Simulation summary

Ca2LaYGa4Si4 (C2/m); WC; calculated band gap 0.00 eV
Zn6S2SeTe3 (P3m1); HSE; calculated band gap 1.29 eV